{"formula": "Rb2KAlF6", "sg": "Fm-3m", "xc": "r²SCAN", "formation energy from the elements [eV per atom]": -3.4}
{"formula": "tetragonal Li2HfCl4F2", "sg": "No. 139", "xc": "r²SCAN+rVV10", "formation energy from the elements [eV per atom]": -2.6}
{"formula": "orthorhombic CsKTeI4", "sg": "No. 47", "xc": "r²SCAN", "formation energy from the elements [eV per atom]": -1.0}
{"formula": "triclinic Cs3CoO3(O2)", "sg": "No. 2", "xc": "r²SCAN+U", "formation energy from the elements [eV per atom]": -1.2}
{"formula": "orthorhombic CoIr2Zn5", "sg": "No. 55", "xc": "r²SCAN+rVV10", "formation energy from the elements [eV per atom]": -0.2}
{"formula": "hexagonal MoI3", "sg": "No. 189", "measured": "MoI3 (phase not stated): formation enthalpy -113 kJ/mol", "xc": "r²SCAN+rVV10", "formation energy from the elements [eV per atom]": -0.4}
{"formula": "monoclinic RbAgHgTe2", "sg": "No. 10", "xc": "HSEsol", "formation energy from the elements [eV per atom]": -0.5}
{"formula": "TlSbTeSe", "sg": "R3m", "xc": "r²SCAN+rVV10", "formation energy from the elements [eV per atom]": -0.3}
{"formula": "MoSi2-type Cr2Al", "case": "no spin", "measured": "Cr2Al (C11, I4/mmm): formation enthalpy -32.7 kJ/mol", "xc": "r²SCAN", "formation energy from the elements [eV per atom]": 0.0}
{"formula": "tetragonal LaCuSb2", "sg": "No. 129", "xc": "r²SCAN+rVV10", "formation energy from the elements [eV per atom]": -0.8}
{"formula": "orthorhombic CuSi2N3", "sg": "No. 44", "xc": "r²SCAN", "formation energy from the elements [eV per atom]": -0.8}
{"formula": "tetragonal CaFe4B4", "sg": "No. 86", "xc": "r²SCAN", "formation energy from the elements [eV per atom]": -0.3}
{"formula": "Sr2GaTaO6", "sg": "R-3", "xc": "HSE", "formation energy from the elements [eV per atom]": -2.9}
{"formula": "orthorhombic TiCuGe", "sg": "No. 62", "xc": "GGA-PBE", "formation energy from the elements [eV per atom]": -0.4}
{"formula": "orthorhombic Ta3CoB6", "sg": "No. 59", "xc": "GGA-PBE", "formation energy from the elements [eV per atom]": -0.7}
{"formula": "orthorhombic CsAuTe", "sg": "No. 51", "xc": "GGA-PBE", "formation energy from the elements [eV per atom]": -0.7}
{"formula": "rhombohedral Ni12Fe11TiO32", "sg": "No. 160", "xc": "r²SCAN+U", "formation energy from the elements [eV per atom]": -1.6}
{"formula": "trigonal Al2HfS4", "sg": "No. 156", "xc": "r²SCAN+rVV10", "formation energy from the elements [eV per atom]": -1.3}
{"formula": "tetragonal CdHfO3", "sg": "No. 140", "xc": "r²SCANh", "formation energy from the elements [eV per atom]": -2.7}
{"formula": "cubic HfTiC", "sg": "No. 216", "xc": "rev-vdW-DF2", "formation energy from the elements [eV per atom]": -0.7}
{"formula": "cubic Lu2IrAl", "sg": "No. 225", "xc": "GGA-PBE", "formation energy from the elements [eV per atom]": -0.6}
{"formula": "rhombohedral Li4Ni3MnO8", "sg": "No. 166", "xc": "r²SCAN", "formation energy from the elements [eV per atom]": -1.8}
{"formula": "NpPd2Si2", "sg": "I4/mmm", "xc": "GGA-PBE", "formation energy from the elements [eV per atom]": -0.6}
{"formula": "tetragonal YbFe4Al8", "sg": "No. 139", "xc": "r²SCAN", "formation energy from the elements [eV per atom]": -0.4}
{"formula": "orthorhombic La2Os2Rh3B4", "sg": "No. 69", "xc": "r²SCAN", "formation energy from the elements [eV per atom]": -0.7}
{"formula": "NbCrH7", "sg": "C2/c", "xc": "r²SCAN", "formation energy from the elements [eV per atom]": 0.0}
{"formula": "orthorhombic CaLa3Bi2", "sg": "No. 71", "xc": "r²SCAN", "formation energy from the elements [eV per atom]": -0.8}
{"formula": "Tl3SbTe3", "sg": "R3m", "xc": "HSEsol", "formation energy from the elements [eV per atom]": -0.2}
{"formula": "orthorhombic Rb2CdO2", "sg": "No. 60", "xc": "HSE", "formation energy from the elements [eV per atom]": -1.1}
{"formula": "orthorhombic HfRuSi", "sg": "No. 46", "xc": "r²SCAN", "formation energy from the elements [eV per atom]": -1.0}
{"formula": "rhombohedral Sr2Mn3O8", "sg": "No. 166", "xc": "r²SCAN", "formation energy from the elements [eV per atom]": -2.4}
{"formula": "cubic ZrMn", "sg": "No. 221", "case": "no spin", "xc": "r²SCAN", "formation energy from the elements [eV per atom]": 0.2}